Computed values

compound	space group	case	method	electronic DOS in a window of about ±0.4 eV centered on the Fermi energy [states/eV per atom]
In3NAsSb	Cm	neutral indium vacancy (V_In) (site 1 of 3), 36 atoms/cell	HSE03	0.130